{"compound": "intermetallic MnFe2Co4Pt2", "space_group": "P3m1", "system": "-2% biaxial strain in the (0001) plane", "method": "DFT (PBEsol)", "density of electronic states g(E) within roughly 0.2 eV on either side of the Fermi level [states/eV per atom]": 1.273, "electron spin polarization in an energy window around E_F [%]": -33.20, "highest spin moment of any atom [Bohr magnetons]": 2.633, "strain energy E_s [meV per atom]": -0.144, "direction-averaged in-plane stress σ_ip (positive for tension) [GPa]": -3.319}
{"compound": "Ca2Rh3Zn", "space_group": "R-3m", "system": "-1% uniaxial strain along [0001]", "method": "DFT (PBEsol)", "density of electronic states g(E) within roughly 0.2 eV on either side of the Fermi level [states/eV per atom]": 0.862, "strain energy E_s [meV per atom]": 0.890, "uniaxial stress (+ tensile, − compressive) [GPa]": -1.679}
{"compound": "CV2", "space_group": "P-3m1", "system": "+1% biaxial strain in the (11-20) plane", "method": "SCAN", "remark": "doubtful: the average over energy may be far from the value at the Fermi level itself, and can even change the other way", "density of electronic states g(E) within roughly 0.2 eV on either side of the Fermi level [states/eV per atom]": 0.416}
{"compound": "hafnium zirconium oxide (HfZr2O)", "space_group": "C2", "system": "at 9 GPa", "method": "DFT (r2SCAN)", "density of electronic states g(E) within roughly 0.2 eV on either side of the Fermi level [states/eV per atom]": 0.539}
{"compound": "V4FeSe4", "space_group": "I4/m", "method": "DFT (r2SCAN)", "remark": "doubtful", "density of electronic states g(E) within roughly 0.2 eV on either side of the Fermi level [states/eV per atom]": 0.616, "electron spin polarization in an energy window around E_F [%]": 17.97, "highest spin moment of any atom [Bohr magnetons]": 2.498}
{"compound": "iridium platinum nickel silicide (IrPtNiSi3)", "space_group": "Pmm2", "method": "hybrid DFT (HSE06)", "density of electronic states g(E) within roughly 0.2 eV on either side of the Fermi level [states/eV per atom]": 0.264}
{"compound": "Pd3Al", "space_group": "Cmmm", "method": "hybrid DFT (HSE06)", "density of electronic states g(E) within roughly 0.2 eV on either side of the Fermi level [states/eV per atom]": 0.302}
{"compound": "strontium platinum lithium arsenide (Sr2Pt3LiAs4)", "space_group": "P-4m2", "system": "on the lattice of Sr2Pt3LiSb4", "method": "DFT (r2SCAN)", "remark": "doubtful", "density of electronic states g(E) within roughly 0.2 eV on either side of the Fermi level [states/eV per atom]": 0.352}
{"compound": "Ag2IrBr6", "space_group": "Fm-3m", "method": "TPSS", "density of electronic states g(E) within roughly 0.2 eV on either side of the Fermi level [states/eV per atom]": 0.708}
{"compound": "lithium oxide (LiO3)", "space_group": "Imm2", "system": "+1.2% shear strain between [010] and [100]", "method": "DFT (r2SCAN)", "density of electronic states g(E) within roughly 0.2 eV on either side of the Fermi level [states/eV per atom]": 0.188, "avg. Fermi velocity v_F [10⁵ m/s]": 3.548, "strain energy E_s [meV per atom]": 0.153, "shear component of the stress tensor [GPa]": 0.428}
{"compound": "Ag3Ba2Se2S2", "space_group": "I4/mmm", "method": "DFT (r2SCAN)", "density of electronic states g(E) within roughly 0.2 eV on either side of the Fermi level [states/eV per atom]": 0.219}
{"compound": "intermetallic AgTl5", "space_group": "P4/mmm", "system": "on the lattice of AgIn5", "method": "OFR2", "density of electronic states g(E) within roughly 0.2 eV on either side of the Fermi level [states/eV per atom]": 0.442}
{"compound": "intermetallic Hf2ZnAl", "space_group": "Pmmm", "method": "HSE12", "density of electronic states g(E) within roughly 0.2 eV on either side of the Fermi level [states/eV per atom]": 0.502, "avg. Fermi velocity v_F [10⁵ m/s]": 4.087, "modulus of rigidity (Hill average) [GPa]": 51.84, "E_VRH [GPa]": 134.7, "Poisson's ratio (Voigt–Reuss–Hill average)": 0.299, "isotropic aggregate V_P [km s⁻¹]": 4.233}
{"compound": "Ta2SnTe5Se", "space_group": "Cm", "method": "DFT (r2SCAN)", "density of electronic states g(E) within roughly 0.2 eV on either side of the Fermi level [states/eV per atom]": 0.363}
{"compound": "intermetallic MoOs3", "space_group": "Pmmn", "system": "+1.5% biaxial strain in the (100) plane", "method": "hybrid DFT (HSE06)", "density of electronic states g(E) within roughly 0.2 eV on either side of the Fermi level [states/eV per atom]": 0.619, "strain energy E_s [meV per atom]": 15.48, "direction-averaged in-plane stress σ_ip (positive for tension) [GPa]": 11.29}
{"compound": "intermetallic AgCu2In5", "space_group": "Cm", "system": "-0.8% biaxial strain in the (001) plane", "method": "hybrid DFT (HSE06)", "remark": "doubtful: the k-mesh, or the interpolation on it, may be too coarse", "density of electronic states g(E) within roughly 0.2 eV on either side of the Fermi level [states/eV per atom]": 0.287}